Simulation summary

an isolated pair of neutral Si and Re atoms, lowest electronic state found, spin-unrestricted / scalar-relativistic r2SCAN / net number of unpaired spins (1.2 Å apart) 1 / net number of unpaired spins (1.3 Å apart) 3 / net number of unpaired spins (1.4 Å apart) 3 / net number of unpaired spins (1.5 Å apart) 3 / net number of unpaired spins (1.6 Å apart) 3 / net number of unpaired spins (1.8 Å apart) 3